First-principles data

compound & symmetry & theory & lowest optical phonon at the zone centre (negative if imaginary) [cm⁻¹] & mean electronic relative permittivity & long-wavelength refractive index (mean over directions) \\
\hline
S5Se3Zn8 & P3m1 & PBEsol & 28.43 & 6.552 & 2.560 \\